compound, space group, functional, remark, "energy of mixing ΔE_mix (reference states: In₃GaO₆ and Al₃GaO₆, both in space group R3) [meV atom⁻¹]"
AlGaIn₂O₆, R3, DFT (PBEsol), doubtful: it includes the strain energy of another functional's geometry, 19.09